DFT results

compound	system	functional	remark	bond length d(Rh-H) [Å]	Rh-Rh bond length (min) [Å]	largest bonded Rh–Rh distance [Å]
uncovered (111) face of rhodium	surface Rh atom (bonded to H and 9 Rh; level with the adsorbate-free surface's top heavy atom; one of 3 alike) beside reacted HBr (split into Br (on Rh) and H (on Rh)), coverage 1.01 per nm²	r2SCAN+rVV10	other products may be lower	1.84	2.63	2.73